Simulation summary

Within HSE06, orthorhombic BaSrPdO3 in Fddd, #70 is found to have a theoretical bandgap of 2.11 eV.
Within HSE06, Zn3CrN4 in Pmn21 is found to have a theoretical bandgap of 2.12 eV.
Within HSE06, orthorhombic AgBiTi2O6 in Pmc21, #26 is found to have a theoretical bandgap of 3.46 eV.
Within r2SCAN, tetragonal NdB2C2 in P4/mbm, #127 (remark: 4f levels left out) is found to have a theoretical bandgap of 0.00 eV.